Simulation summary

DFT-PBE predicts that half-Heusler ScAuSn (space group F-43m) (+3% uniaxial strain along [001], other dimensions held) has a frequency of the lowest Γ-point optical mode (negative values denote imaginary frequencies) of 135.1 cm^-1. PET-OMAD-S (machine-learned potential) predicts that In6Sb5Bi (space group P-4m2) has a frequency of the lowest Γ-point optical mode (negative values denote imaginary frequencies) of 28.81 cm^-1. DFT-PBE predicts that tetragonal WSi2 (space group I4/mmm) (-3.6% biaxial strain in the (001) plane) has a frequency of the lowest Γ-point optical mode (negative values denote imaginary frequencies) of 297.1 cm^-1. RPBE gives germanium monosulfide (GeS) (space group R3m) (remark: doubtful: it relaxed to a cell whose proportions differ from the given one's by over 8%) a frequency of the lowest Γ-point optical mode (negative values denote imaginary frequencies) of 162.4 cm^-1. MACE-MPA-0 (machine-learned potential) predicts that CrFeAs2 (space group P-3m1) (remark: doubtful: it relaxed to a cell whose proportions differ from the given one's by over 8%) has a frequency of the lowest Γ-point optical mode (negative values denote imaginary frequencies) of 150.7 cm^-1. PBE+D3(BJ) gives 1T-platinum diselenide ((0001) biaxial strain, ε∥ = -4.5%, ε⊥ = 0) a frequency of the lowest Γ-point optical mode (negative values denote imaginary frequencies) of 167.3 cm^-1. PBE+D3 gives In2O2BrI (space group P4mm) a frequency of the lowest Γ-point optical mode (negative values denote imaginary frequencies) of -72.85 cm^-1. GFN1-xTB (tight binding) gives NiSi2 (space group Fm-3m) (+3.6% uniaxial strain along [001]) a frequency of the lowest Γ-point optical mode (negative values denote imaginary frequencies) of 145.0 cm^-1. DFT-PBEsol gives AlIn2AsSb2 (space group P3m1) a frequency of the lowest Γ-point optical mode (negative values denote imaginary frequencies) of 32.87 cm^-1. PET-OMat-S (machine-learned potential) gives CuAuSb (space group P4/nmm) a frequency of the lowest Γ-point optical mode (negative values denote imaginary frequencies) of 42.87 cm^-1. DFT (r2SCAN) gives L12 Pd3Sn (space group Pm-3m) (+1% uniaxial strain along [111]) a frequency of the lowest Γ-point optical mode (negative values denote imaginary frequencies) of 102.1 cm^-1. PET-OMat-S (machine-learned potential) predicts that FeB-type titanium monosilicide (space group Pnma) ([010] axis strained uniaxially by +0.5%) has a frequency of the lowest Γ-point optical mode (negative values denote imaginary frequencies) of 168.0 cm^-1.